With r2SCAN, we obtain for an H atom (neighbours Zn at 1.67 Å (which has 4 O), Zn at 1.72 Å (4 O); nearest O at 2.24 and 2.48 Å) with the most spin in its sphere at interstitial H (charge 0; as H on metal; nearest metals Zn at 1.7 Å, Zn at 1.7 Å, Ga at 3.0 Å, Zn at 3.3 Å and In at 3.4 Å) in a-InGaZnO4 at a low density of 5.53 g/cm³ (remark: a learned potential made the glass; the structure isn't a minimum in HSE06; this form is never the stable one in HSE06) an integrated s spin density within the atom's PAW sphere of 0.154 electrons.
Calculations on interstitial Cl in amorphous In-Zn oxide (In:Zn = 1:5) (Fermi level at the conduction band minimum, against ½Cl2) with HSE06 (relaxed in HSE06) (remark: a learned potential made the glass; not checked against measurements) yield a σ of the defect formation energy E^f over all sampled sites for q = -1 of 0.34 eV.
With LAK, we obtain for permingeatite (Cu3SbSe4) (r2SCAN lattice parameters and atomic positions) a resistivity–mean free path product for transport along a, constant-λ approximation of 63.7 ×10⁻¹⁶ Ω m², a c-axis ρ₀λ figure of merit in the constant-mean-free-path approximation of 91.7 ×10⁻¹⁶ Ω m² and a ρ·λ (constant-MFP model, with ρ taken as 3/Tr σ) of 70.9 ×10⁻¹⁶ Ω m².
With HSE06-D3(BJ)//r²SCAN+rVV10, we obtain for the etch step (*O)2ZrF2 + HCl(g) → (*O)ZrClF2···*OH (HCl adding across the Zr-O back bond; once the site has reacted with 1 HF; Zr in place of the reacting Si atom; the site also has a dative bond to *OH) on α-cristobalite SiO2(101) with 4.9 single silanols per nm² (1.63 nm² cell) (remark: not checked against measurements) an adsorption energy E_ads before reaction (negative = exothermic) of -0.38 eV, a product energy minus the sum of the isolated reactant energies of -0.53 eV and a reaction energy at the most favourable site found (product relative to separated reactants) of -0.65 eV.
Calculations on the reaction OH(surface) + HCl(g) → Cl(surface) + H2O(g) on a-HfO2, initial OH density 6.7 nm⁻², OH → Cl exchange 1.7 nm⁻² (1.20 nm² surface cell) with RPBE//r²SCAN+rVV10 (remark: not checked against measurements; a rebuilt layer, which a real surface needn't reach; one patch of a glass that a learned potential made) yield a ΔEr averaged over coverage from 0 to this value of -0.51 eV and an average reaction energy from 0.8 per nm² to this coverage of -0.37 eV.
With r²SCAN+rVV10, we obtain for rock salt ZnO with Li on 8.33% of the cation sites and Ga on 8.33% of the cation sites (stress-free, one quasi-random Zn40Li4Ga4O48 cell) (remark: this method missed its lab check) an energy relative to the wurtzite phase of 87.5 meV per formula unit.
With PBEsol on rescaled r²SCAN geometries, we obtain for an extra B atom in amorphous MoN (in one cell, at the highest saddle of the easiest endless path, with nearby atoms N 1.43, N 1.45, Mo 2.09, Mo 2.31, Mo 2.40, Mo 2.45, Mo 2.61 Å away, without zero-point energy) (remark: not checked against measurements; the chain of hops may not join up in DFT; for H in metallic glasses such barriers are mostly above the measured ones; a learned potential made the glass) an activation energy of permeation (per atom, from α-rhombohedral B) of 1.85 eV and an Ea,diff of 3.21 eV.
Calculations on thermal ALD of NiSi on Ni/Si-terminated NiSi(111) from Ni(iPr-dad)2, then SiH3N(CH3)2 (doses: 10 Pa for 2 s then 100 Pa for 10 s, with 5 s purges, iPr-dad: 1,4-diisopropyl-1,4-diazabutadiene) with a mean-field microkinetic model on RPBE//rev-vdW-DF2 (worse than guessing on published processes) (remark: this model missed its lab check; growth from the precursor alone may be false; the model has no sink for the precursor's carbon, so any that stays limits growth; no growth of NiSi, with solid C favoured; that may be false, as this functional puts deposition too far uphill; not yet steady) yield a net per-cycle Ni growth at 200 °C of 0.00 atoms/nm² and a net per-cycle Si growth at 200 °C of 0.00 atoms/nm².
With r²SCAN+rVV10, we obtain for cation–anion codoped Pca2₁ HfO2 (La on 12.5% of cation sites, F on 6.25% of anion sites) (fully relaxed Hf28La4O60F4 supercell, one special quasi-random structure) an effective coordination number of La of 7.1, a mean interatomic distance from La to its bonded neighbors of 2.400 angstrom, an effective coordination number of Hf of 6.7, a mean interatomic distance from Hf to its bonded neighbors of 2.133 angstrom, an effective coordination number of O of 3.3 and a mean interatomic distance from O to its bonded neighbors of 2.144 angstrom.
With r²SCAN-D4//ωB97X-D3(BJ), we obtain for the gas-phase dissociation IrCp(CO)(PF3) → IrCp(CO) + PF3 (remark: not checked against measurements; a ground state's spin is unsure) a 0 K bond dissociation energy of 3.00 eV.
Calculations on Er on Ga's site in wurtzite GaN [P63mc] with DD-RSH-CAM yield an only stable charge state of 0.00 e.
With r²SCAN+rVV10, we obtain for the SF6/MgO(100) adsorption system with a bare substrate (molecular adsorption, coverage 0.71 nm⁻²) a minimum F-Mg distance between adsorbate F and surface Mg of 2.62 angstrom and a largest Δd(S-F) on adsorption of 0.009 angstrom.
With r²SCAN-D4//ωB97X-D3(BJ), we obtain for gaseous Nb(SH)2⁻ (quintet, anion of: bis(sulfanyl)niobium) (remark: the singlet is spin-contaminated, so the true gap may differ much; a ground state's spin is unsure) an E(singlet) − E(quintet) of 0.49 eV.
With HSE06, we obtain for aluminum at the zirconium position in monoclinic ZrO2 (charge +1, spin 1, about C1 symmetry, nucleus: O with 1 Al at 2.10 Å and 2 Zr at 2.28 to 2.41 Å, with the most spin) (remark: a lower, rearranged state exists) a PAW-sphere p spin population of the atom of 0.730 electrons.
With PBEsol, we obtain for the F_N defect in an MIM stack of orthorhombic Hf0.5Zr0.5O2 between TiN(111) electrodes with an excess of 5.6 O/nm² (electrode site coordinated to 6 Ti, 1.0 Å in from interface 1, density per area 6.3×10¹³ cm⁻²) (remark: one site in one model; the oxide holds a little charge at the Fermi level; only its sign was checked against measurements) an electron Schottky barrier shift (positive if the effective work function rises) of 0.03 eV.
With HSE06 on r²SCAN geometries, we obtain for zinc interstitial in amorphous Si4O5N2 (EF = Eg/2 above the VBM) (remark: not checked against measurements; a learned potential made the glass; no lower charge was tried) a lowest-energy charge state of 0.00 e.
With r²SCAN+SOC, we obtain for LaNi2Sn2 [P4/nmm, no. 129] (r2SCAN lattice parameters and atomic positions) a Fermi velocity averaged over the Fermi surface of 4.98 ×10⁵ m/s.
Calculations on the reaction H(surface) + HF(g) → F(surface) + H2(g) on F-exchanged Si(100)-(2×1):H (one H per dimer atom) with 1.7 H per nm² converted to F (1.18 nm² surface cell) with RPBE//r²SCAN+rVV10 (remark: r2SCAN+rVV10 missed its lab check on metals) yield a ΔEr averaged over coverage from 0 to this value of -0.85 eV and an average reaction energy from 0.8 per nm² to this coverage of -0.85 eV.
With LAK on r²SCAN geometries, we obtain for an O atom (neighbours Zn at 1.99 Å (which has 4 O), Zn at 1.99 Å (4 O), In at 2.16 Å (5 O), In at 2.26 Å (6 O); 2.7 Å from the defect) at interstitial H (charge 0; as H on metal; nearest metals Zn at 1.7 Å, In at 2.0 Å, Zn at 3.1 Å, In at 3.2 Å and Ga at 3.3 Å) in amorphous In-Ga-Zn oxide (In:Ga:Zn = 2:1:2) (remark: a learned potential made the glass; the structure isn't a minimum in HSE06; this form is never the stable one in HSE06) an oxygen-17 isotropic hyperfine coupling (HFC) of -27.0 MHz, a principal ¹⁷O hyperfine coupling constant of smallest magnitude of -13.2 MHz, a ¹⁷O hyperfine principal value (intermediate in magnitude) of -13.4 MHz and a ¹⁷O hyperfine principal value (largest in magnitude) of -54.6 MHz.
With r²SCAN-D4//ωB97X-D3(BJ), we obtain for the dissociative attachment process e + ScH2(OH) → H + ScH(OH)⁻ in the gas phase (remark: not checked against measurements) a thermochemical onset at 0 K of 2.28 eV.
With PBEsol on rescaled r²SCAN geometries, we obtain for a free-standing 0.41 nm thick (11-20) film of Os [P63/mmc] (3 atomic layers, 300 K, current along [0001]) (remark: not checked against measurements; functionals differ widely on its moments) a Sharvin conductance per unit width with EF shifted by -0.2 eV of 6.94 G₀/nm, a Sharvin conductance per unit width with EF shifted by -0.1 eV of 7.16 G₀/nm, a Sharvin conductance per unit width with EF shifted by +0.1 eV of 8.08 G₀/nm and a Sharvin conductance per unit width with EF shifted by +0.2 eV of 8.29 G₀/nm.
With r2SCAN, we obtain for a Zn atom (bonded to 4 O at 1.88 to 1.99 Å) in amorphous In-Ga-Zn oxide (In:Ga:Zn = 1:3:6) (defect-free, quenched sample 1) (remark: such values missed their lab check; a learned potential made the glass) a ⁶⁷Zn quadrupolar coupling constant C_Q of -17.0 MHz and an asymmetry parameter η of the electric field gradient tensor of 0.79.
Calculations on polar orthorhombic (Pca21) ZrO2 with Sr on 3.12% of the cation sites and compensating vacancies on 1.56% of the O sites ((001) layer biaxially strained by -2%, one Zr31SrO63 quasirandom cell, no configurational averaging) with LDA (remark: not checked against measurements) yield a cell parameter a of 5.118 angstrom, a b-axis length of 4.921 angstrom and a c-axis lattice constant of 5.128 angstrom.
With HSE06+rVV10 on r²SCAN+rVV10 geometries, we obtain for single Mg atom on freestanding monolayer h-BN with one N vacancy (adatom arriving from the upper side, at its relaxed position, 71-atom periodic layer) a HOMO level, with the atom-side vacuum level as zero of -3.98 eV and an ε_LUMO relative to E_vac on the atom's side of -2.44 eV.